First-principles data

NbVSn2O8 (Immm) | LDA | near-Fermi-level density of states (DOS, window half-width ≈ 0.4 eV) 0.291 states/eV per atom | degree of spin polarisation around EF 77.06 % | highest spin moment of any atom 1.634 μ_B
ordered Ge0.1Si0.9 (R3m), As-for-Si substitution (AsSi) (site 4 of 9), 1 in every 27 substituted | LDA (remark: doubtful: it includes the strain energy of another functional's geometry) | substitution energy E_sub 0.51 eV
ordered CdSe0.5Te0.5 (P3m1), neutral missing Se atom (VSe) (site 3 of 3), supercell size: 36 atoms | HSE06@PBE | calculated largest eigenvalue gap in the neighborhood of the Fermi level 0.890 eV | calculated gap between the highest occupied and lowest unoccupied levels 0.890 eV
ordered W0.5Mo0.5O3 (P4cc), vanadium-for-W substitution, 1 in every 4 substituted | PBE (remark: doubtful: the moment doesn't fit the electron count, so bands are partly filled on this k-mesh) | net magnetic moment of the simulation cell (spin only) 0.590 μ_B | highest spin moment of any atom 0.086 μ_B